{"formula": "beryllium oxide (10-10) [P63mc] on aluminum nitride (10-10) [P63mc]", "xc": "r2SCAN+rVV10", "interface separation energy [J m⁻²]": 1.25, "closest atomic contact across the interface [angstrom]": 1.69, "interfacial dipole [eV]": -0.204}
{"formula": "silver(110) [Fm-3m] on rhodium(111) [Fm-3m], coincidence cell 4", "xc": "r2SCAN+rVV10", "interface separation energy [J m⁻²]": 2.75, "closest atomic contact across the interface [angstrom]": 2.64, "ΔΦ (Ag relative to Rh) [eV]": -0.964}
{"formula": "WC-terminated ditungsten carbide (110) with a Cu3Au(111) overlayer", "xc": "r2SCAN+rVV10", "work of interfacial separation per unit area [J m⁻²]": 3.35, "adhesion work (no more than twice the surface energy of the metal) [J m⁻²]": 3.26, "angle of contact [deg]": 0, "interfacial separation [angstrom]": 1.49}
{"formula": "dititanium nitride (111) [P42/mnm] on gallium phosphide (110) [F-43m]", "xc": "r2SCAN+rVV10", "remark": "this method failed a lab check: work of separation", "interface separation energy [J m⁻²]": 2.70}
{"formula": "copper monotelluride (001) [Pmmn] on bismuth oxyselenide (103) [I4/mmm], coincidence cell 2", "xc": "r2SCAN+rVV10", "remark": "this method failed a lab check: work of separation", "interface separation energy [J m⁻²]": 0.350}
{"formula": "Fm-3m TiC(100) on Fm-3m Cu(100), fit 3", "xc": "r2SCAN+rVV10", "interface separation energy [J m⁻²]": 2.71, "closest atomic contact across the interface [angstrom]": 1.95, "ΔΦ (TiC relative to Cu) [eV]": 0.00495}
{"formula": "copper(111) [Fm-3m] on calcium selenide (100) [Fm-3m]", "xc": "r2SCAN+rVV10", "remark": "this method failed a lab check: work of separation", "interface separation energy [J m⁻²]": 0.967}
{"formula": "Pd7Se4(100) [P21212] on gold(100) [Fm-3m], coincidence cell 3", "xc": "r2SCAN+rVV10", "interface separation energy [J m⁻²]": 2.01, "closest atomic contact across the interface [angstrom]": 2.46, "ΔΦ (Pd7Se4 relative to Au) [eV]": -0.0109}
{"formula": "titanium carbide (100) [Fm-3m] on HfRu(100) [Pm-3m]", "xc": "r2SCAN+rVV10", "interface separation energy [J m⁻²]": 3.26, "closest atomic contact across the interface [angstrom]": 2.33, "ΔΦ (TiC relative to HfRu) [eV]": 0.152}
{"formula": "I41/a CaMoO4(001) on Pnma Sb2S3(100)", "xc": "r2SCAN+rVV10", "interface separation energy [J m⁻²]": 0.260, "closest atomic contact across the interface [angstrom]": 2.69, "interfacial dipole [eV]": 0.192}
{"formula": "niobium disilicide (10-10) [P6222] on lanthanum lutetium oxide (100) [Pnma]", "xc": "r2SCAN+rVV10", "remark": "this method failed a lab check: work of separation", "interface separation energy [J m⁻²]": 1.79}
{"formula": "trivanadium silicide (111) [Pm-3n] on copper(111) [Fm-3m]", "xc": "r2SCAN+rVV10", "interface separation energy [J m⁻²]": 3.47, "closest atomic contact across the interface [angstrom]": 2.45, "ΔΦ (V3Si relative to Cu) [eV]": -1.00}
{"formula": "Pnma Sr3GeO(100) on F-43m GaAs(110)", "xc": "r2SCAN+rVV10", "interface separation energy [J m⁻²]": 1.13, "closest atomic contact across the interface [angstrom]": 2.31, "interfacial dipole [eV]": -2.60}
{"formula": "lanthanum aluminate (110) [Pm-3m] on yttrium orthoferrite (100) [Pnma]", "xc": "r2SCAN+rVV10", "interface separation energy [J m⁻²]": 3.15, "closest atomic contact across the interface [angstrom]": 1.86, "interfacial dipole [eV]": -0.0103}
{"formula": "Mo3Ge(110) [Pm-3n] on chromium aluminum carbide (0001) [P63/mmc]", "xc": "r2SCAN+rVV10", "interface separation energy [J m⁻²]": 5.09, "closest atomic contact across the interface [angstrom]": 2.22, "ΔΦ (Mo3Ge relative to Cr2AlC) [eV]": -0.726}
{"formula": "lithium arsenide (0001) [P63/mmc] on molybdenum diselenide (0001) [P63/mmc]", "xc": "r2SCAN+rVV10", "interface separation energy [J m⁻²]": 0.399, "closest atomic contact across the interface [angstrom]": 2.58, "interfacial dipole [eV]": -1.12}
{"formula": "boron nitride (0001) [P63/mmc] on titanium dioxide (110) [P42/mnm]", "xc": "r2SCAN+rVV10", "interface separation energy [J m⁻²]": 0.322, "closest atomic contact across the interface [angstrom]": 2.85, "interfacial dipole [eV]": 0.00736}
{"formula": "Pm-3m CuAu3(111) on Fm-3m Au(111)", "xc": "r2SCAN+rVV10", "interface separation energy [J m⁻²]": 2.59, "closest atomic contact across the interface [angstrom]": 2.78, "ΔΦ (CuAu3 relative to Au) [eV]": -0.113}
{"formula": "P6/mmm NbAu2(10-10) on Cmcm Al2TiO5(010)", "xc": "r2SCAN+rVV10", "remark": "this method failed a lab check: work of separation", "interface separation energy [J m⁻²]": 2.01}
{"formula": "gallium phosphide (100) [F-43m] on thulium oxyiodide (001) [P4/nmm]", "xc": "r2SCAN+rVV10", "interface separation energy [J m⁻²]": 0.333, "closest atomic contact across the interface [angstrom]": 3.50, "interfacial dipole [eV]": 0.613}
{"formula": "magnesium bromide (0001) [P-3m1] on ScAlN2(010) [Pmc21] [wurtzite (10-10)]", "xc": "r2SCAN+rVV10", "interface separation energy [J m⁻²]": 0.365, "closest atomic contact across the interface [angstrom]": 3.20, "interfacial dipole [eV]": -0.501}
{"formula": "I4/mmm Bi2O2Te(103) on F-43m GaAs(110)", "xc": "r2SCAN+rVV10", "interface separation energy [J m⁻²]": 0.657, "closest atomic contact across the interface [angstrom]": 1.93, "interfacial dipole [eV]": -0.448}
{"formula": "zinc selenide (110) [F-43m] on magnesium oxide (100) [Fm-3m]", "xc": "r2SCAN+rVV10", "interface separation energy [J m⁻²]": 0.291, "closest atomic contact across the interface [angstrom]": 2.91, "interfacial dipole [eV]": 0.367}
{"formula": "strontium hydride chloride (001) [P4/nmm] on LaOS(201) [Cmce]", "xc": "r2SCAN+rVV10", "interface separation energy [J m⁻²]": 0.568, "closest atomic contact across the interface [angstrom]": 2.56, "interfacial dipole [eV]": 0.277}
{"formula": "nickel germanide (101) [Pnma] on bismuth telluride (0001) [R-3m]", "xc": "r2SCAN+rVV10", "remark": "this method failed a lab check: work of separation", "interface separation energy [J m⁻²]": 0.940}
{"formula": "aluminum(100) [Fm-3m] on NdGa2(10-11) [P6/mmm]", "xc": "r2SCAN+rVV10", "interface separation energy [J m⁻²]": 2.02, "closest atomic contact across the interface [angstrom]": 2.54, "ΔΦ (Al relative to NdGa2) [eV]": 0.416}
{"formula": "dimolybdenum nitride (101) with a rhenium(0001) overlayer", "xc": "r2SCAN+rVV10", "work of interfacial separation per unit area [J m⁻²]": 4.38, "adhesion work (no more than twice the surface energy of the metal) [J m⁻²]": 4.38, "angle of contact [deg]": 68.4, "interfacial separation [angstrom]": 1.03}
{"formula": "CuRhO2(01-12) [R-3m] on Ba3TiS5(001) [I4/mcm]", "xc": "r2SCAN+rVV10", "interface separation energy [J m⁻²]": 1.11, "closest atomic contact across the interface [angstrom]": 2.39, "interfacial dipole [eV]": -0.486}
{"formula": "Pnma GeS(100) on R-3m RbHoO2(0001)", "xc": "r2SCAN+rVV10", "interface separation energy [J m⁻²]": 0.297, "closest atomic contact across the interface [angstrom]": 3.58, "interfacial dipole [eV]": 2.33}
{"formula": "RbSmS2(0001) [R-3m] on magnesium iodide (0001) [P-3m1]", "xc": "r2SCAN+rVV10", "interface separation energy [J m⁻²]": 0.149, "closest atomic contact across the interface [angstrom]": 3.85, "interfacial dipole [eV]": -0.511}
{"formula": "polar orthorhombic hafnia-type hafnium oxide (110) with a palladium(001) overlayer", "xc": "r2SCAN+rVV10", "remark": "this method failed a lab check: a work of adhesion's change between two substrates", "work of interfacial separation per unit area [J m⁻²]": 1.65, "adhesion work (no more than twice the surface energy of the metal) [J m⁻²]": 1.65, "angle of contact [deg]": 102}
{"formula": "P63/mmc PdTe(10-10) on Fm-3m Ag(110)", "xc": "r2SCAN+rVV10", "interface separation energy [J m⁻²]": 1.58, "closest atomic contact across the interface [angstrom]": 2.86, "ΔΦ (PdTe relative to Ag) [eV]": 0.743}